Calculated properties

Ag3SbO4 (R3c, no. 161) by r²SCAN → average volume per atom 15.4 A^3/atom